Pt$_{3}$In$_{2}$ (space group P6$_{3}$/mmc, #194), Bi-on-Pt substitution, 1 in every 24 substituted by optPBE-vdW -> mean density of states in a window of roughly ±0.4 eV centred on E$_{F}$ 0.293 states/eV per atom
NiAs-type NbS (space group P6$_{3}$/mmc, #194), N-on-S substitution, 1 in every 18 substituted by rev-vdW-DF2 -> mean density of states in a window of roughly ±0.4 eV centred on E$_{F}$ 0.633 states/eV per atom
Hf$_{3}$ZrCo$_{4}$ (space group R-3m, #166), neutral Hf vacancy (site 1 of 2), supercell size: 32 atoms by TM -> mean density of states in a window of roughly ±0.4 eV centred on E$_{F}$ 0.528 states/eV per atom, electron spin polarization in an energy window around E$_{F}$ 54.26 %, cell spin magnetic moment 12.98 μ_B, max. atomic spin moment m$_{s}$ 1.205 μ_B
SrMgRh$_{2}$Ge$_{2}$ (space group P4mm, #99), neutral Rh vacancy, supercell size: 24 atoms by HSE -> mean density of states in a window of roughly ±0.4 eV centred on E$_{F}$ 0.331 states/eV per atom
ZrTiV2Si8 (space group P1), neutral N interstitial, 36-atom cell by mBEEF -> mean density of states in a window of roughly ±0.4 eV centred on E$_{F}$ 0.409 states/eV per atom
GeSi6C (space group Amm2), P substituting for Si (next to 1 C), 1 in 24 by r²SCAN -> mean density of states in a window of roughly ±0.4 eV centred on E$_{F}$ 0.114 states/eV per atom
HfNb$_{4}$MoN$_{6}$ (space group R3, #146), P-on-N substitution (site 1 of 2), 1 in every 24 substituted by GGA-PBEsol -> mean density of states in a window of roughly ±0.4 eV centred on E$_{F}$ 0.241 states/eV per atom
Sn$_{4}$Sb$_{3}$Te (space group Cmmm, #65), I-on-Te substitution, 1 in every 4 substituted by HSE03 -> mean density of states in a window of roughly ±0.4 eV centred on E$_{F}$ 0.428 states/eV per atom
Cu2Sb-type MnAlGe, Ni-on-Ge substitution, x_Ni = 25% by vdW-DF-cx -> mean density of states in a window of roughly ±0.4 eV centred on E$_{F}$ 0.552 states/eV per atom, electron spin polarization in an energy window around E$_{F}$ -7.34 %, cell spin magnetic moment 7.964 μ_B, max. atomic spin moment m$_{s}$ 1.961 μ_B
Y3SnC (space group Pm-3m) by DFT-LDA -> mean density of states in a window of roughly ±0.4 eV centred on E$_{F}$ 0.426 states/eV per atom
Ba$_{2}$Sr$_{3}$Ca$_{4}$ (space group C2/m, #12), neutral Sr vacancy (next to 3 Ba, 7 Ca and 2 Sr), supercell size: 36 atoms by r²SCAN -> mean density of states in a window of roughly ±0.4 eV centred on E$_{F}$ 1.321 states/eV per atom
ZrNb3Ru (space group R3m) by r²SCAN -> mean density of states in a window of roughly ±0.4 eV centred on E$_{F}$ 0.835 states/eV per atom, E$_{mix}$ (ref. Zr$_{4}$Ru and Nb$_{4}$Ru, both R-3m) 79.67 meV per atom